intermetallic Rh₃Al₁₆ (Ccce)
functional: DFT-r2SCAN
remark: metallic, and in good metals electrons carry most of the heat
bulk/shear modulus ratio: 1.87
longitudinal elastic wave velocity (vl): 6.92 km s⁻¹
shear-wave speed cs: 3.87 km s⁻¹
average speed of sound: 4.31 km s⁻¹
θD: 504 K
minimum phonon thermal conductivity: 1.3 W/m-K